{"formula": "(0 0 1)-oriented AlAuMgCa surface", "sg": "C2/m", "case": "7.6 Å thin film", "xc": "hybrid DFT (HSE06)", "density of states within about 0.2 eV of the Fermi level [states/eV per atom]": 0.339}
{"formula": "Zn6TaTi2", "sg": "P6/mmm", "case": "silver atom occupying a zinc lattice site (Ag_Zn), substituted fraction x = 1/18", "xc": "hybrid DFT (HSE06)", "substitution energy [eV]": 0.85}
{"formula": "La8Ag2Al", "sg": "C2/m", "xc": "hybrid DFT (HSE06)", "remark": "doubtful: it includes the strain energy of another functional's geometry", "energy of formation [eV/atom]": -0.18}
{"formula": "CeCs2IBr5", "sg": "Cm", "xc": "SevenNet-l3i5 (machine-learned potential)", "volume [Å³/atom]": 43.3}